r²SCAN+U run on tetragonal Cu5MgO8 in I-4m2 finished: maximum local magnetic moment = 0.99 Bohr magnetons, net magnetization = 0.00 T
r²SCAN+U run on Ruddlesden-Popper Sr3Cr2O7 finished: shear modulus G = 82 GPa, E = 207 GPa
r2SCAN run on MnPdAs in Pnma finished: V/N = 16.0 Å^3/atom
r2SCAN run on tetragonal NaCdAs in P4/nmm finished: bulk modulus B_0 = 37 GPa
PBEsol+DMFT at 600 K with a fixed double counting run on hexagonal Co3Ru in P-6m2 finished: relative DMFT spectral weight of the magnetic ions at the poorer gap edge (taken as 0 for no gap or a gap set by a wide band) = 0.00 %
PBEsol run on monoclinic ZrNb2C2 in C2/c finished: shear modulus G = 116 GPa, E = 294 GPa
r²SCAN+rVV10 run on monoclinic Sr3SnCl8 in Pm finished: E_f = -2.50 eV/atom
r²SCAN+rVV10 run on cubic Cs3SbS3 (210) surface in P213 (remark: perhaps lowered by a distortion) finished: surface energy γ = 0.31 J m⁻²